Calculated properties

- cubic indium oxide, vacancy on the indium sublattice neighboring tin on the indium site, on the In site with 6 O neighbours at a mean 2.18 Å and the In site with 6 O neighbours at a mean 2.19 Å, net spin 1 μB at charge -1 and 0 μB at charge -2, in a metastable form at charge -2: DD-r2SCAN (remark: one charge is never the lowest (negative U); such values missed their lab check) photon energy of vertical emission on electron capture at charge -1, if radiative 0.14 eV, vertical excitation energy from the defect level to the CBM, initial charge state -2 2.39 eV
- amorphous indium zinc oxide with an atomic In:Zn ratio of 5:1, In atom (neighbours O at 2.07, 2.17, 2.19 and 2.20 Å; H at 1.87 Å; nearest metal In at 3.04 Å; 1.87 Å from the defect) at interstitial H (charge -1; as H on metal; nearest metals In at 1.9 Å, In at 2.0 Å, Zn at 2.7 Å, In at 3.2 Å and In at 3.4 Å): LAK ΔSCF on r2SCAN geometries (remark: not checked against measurements; a learned potential made the glass; usually not the lowest form at this charge; without the cell's charged background, about 0.2 eV higher per unit of positive charge) ΔBE(In 3d) relative to the In mean in the defect-free film 0.25 eV
- hydroxylated (101) face of α-cristobalite SiO2 with 4.9 OH nm⁻² present as single silanols, band of the O-H stretch of OH bonded to Si (one mode per cell) at the reacting site after the step Hf-O-H* + ZrCl4 → Hf-O-ZrCl3* + HCl (earlier: HfCl4 binds at O-H and loses Cl as HCl, then H2O replaces the grafted group's Cl with OH, releasing HCl (three times)), 1.6 nm² cell: PBEsol (remark: not checked against measurements; the product may have lower forms) infrared band strength per cell for out-of-plane polarisation 1.0 km/mol
- Te-substituted BAs (F-43m, 1.56% Te occupancy on the As site, 5.7×10²⁰ cm⁻³), periodic array of neutral dopants, at the undoped r2SCAN lattice, no spin-orbit coupling: r²SCAN (remark: not checked against measurements) doping-induced shift of the lowest level of the split conduction band edge -0.065 eV, spectral weight of the lowest level of the split conduction band edge 88 %, dopant-induced shift of the second-lowest CBM sublevel 0.000 eV, CB-edge spectral weight in the 2nd-lowest split level 11 %
- gas-phase formation of SiHFI2 and SiHF3 from SiH2I2 and SiF4 via ligand exchange: transition-state theory with Eckart tunneling on ωB97M-V//ωB97X-D3(BJ) (remark: not checked against measurements) log10 of the high-pressure-limit rate constant (cm³ molecule⁻¹ s⁻¹) at 100 °C -38.7, log10 of the high-pressure-limit rate constant (cm³ molecule⁻¹ s⁻¹) at 200 °C -33.6, log10 of the high-pressure-limit rate constant (cm³ molecule⁻¹ s⁻¹) at 300 °C -30.2, log10 of the high-pressure-limit rate constant (cm³ molecule⁻¹ s⁻¹) at 400 °C -27.9
- amorphous gallium zinc oxide with an atomic Ga:Zn ratio of 5:1, O atom (bonded to 2 Ga and 1 Zn; to 3 Ga and 1 Zn without the defect; 3.12 Å from the defect) at interstitial H (charge +1; as a hydroxyl; nearest metals Ga at 2.4 Å, Ga at 2.5 Å, Ga at 2.7 Å, Ga at 3.1 Å and Ga at 3.4 Å): r²SCAN (remark: not checked against measurements; a learned potential made the glass; includes a lasting rearrangement of the glass; without the cell's charged background, about 0.2 eV higher per unit of positive charge; with the core hole its sign may differ) O 1s binding energy shift without final-state effects, relative to the O average in the defect-free film -0.11 eV, initial-state oxygen 1s core-electron binding energy minus that of the same atom without the defect -0.01 eV
- interstitial O near the interface of amorphous Al2O3 on amorphous InGaZnO4, 4.4 Å into the amorphous InGaZnO4 from interface 1, bonded to 2 O at charge +2, bonded to 2 Ga + 1 Zn at charge -2: TASK (remark: one site in one model; the defect moves or rebonds away from this site; not converged with the cell's size; its depth differs with its charge; the same calculation in HSE06 missed its lab check) effective Hubbard correlation energy U of the defect at charge 0 0.93 eV
- AlF/Ir(100), 1.19 nm² cell: rev-vdW-DF2 (remark: not checked against measurements) E_ads per adsorbate at 13.4 nm⁻² (average, negative = bound) -3.72 eV
- H/Si(100)-(2×1) at 1 ML coverage (one H on each dimerized Si), band of the skeletal bend at N bonded to two C and Hf (mixed with the skeletal bend at Hf bonded to three N and Si; the 2nd highest in wavenumber of 3 such; one mode per cell) at the reacting site after the step Si-H* + Hf(NEt2)4 → Si-Hf(NEt2)3* + HNEt2, 1.2 nm² cell: rev-vdW-DF2 (remark: not checked against measurements; the product may have lower forms) infrared band strength per cell for out-of-plane polarisation 3.2 km/mol
- amorphous In-Zn oxide (In:Zn = 1:2), O atom (bonded to 3 In and 1 Zn; to 2 In and 2 Zn without the defect; 1.91 Å from the defect) at an O vacancy holding two H (charge +2; as one H on metal and a hydroxyl; the missing O was bonded to 1 In and 3 Zn; nearest metals Zn at 1.7 Å, In at 1.9 Å, Zn at 2.2 Å, Zn at 2.7 Å and In at 3.3 Å): LAK on r2SCAN geometries (remark: such values missed their lab check; a learned potential made the glass) NQCC C_Q for ¹⁷O 2.72 MHz
- O2-based thermal ALD of ruthenium from [Ru(acac)2(CO)2] on Ru(10-15), doses: 10 Pa for 2 s then 100 Pa for 10 s, with 5 s purges, acac: acetylacetonate: a mean-field microkinetic model on r2SCAN+rVV10//rev-vdW-DF2 (worse than guessing on published processes) (remark: this model missed its lab check; every site acts as a step edge in the model; the model has no sink for the precursor's carbon, so any that stays limits growth; saturation is unsure, as dense layers rebuild the surface; self-limited growth) net Ru atom uptake per ALD cycle at 200 °C 1.6 atoms/nm²
- gas-phase dissociative electron attachment e⁻ + TiH(iPr)3 → Ti(iPr)3⁻ (rearranged) + H: B2GP-PLYP-D3(BJ)//ωB97X-D3(BJ) (remark: not checked against measurements) 0 K thermochemical limit for the reaction 2.53 eV